Computed values

formula	space group	case	functional	net magnetic moment [μB/atom]
O'3-NaNiO2	C2/m	(100) surface, 10.1 Å film	DFT-PBEsol	0.25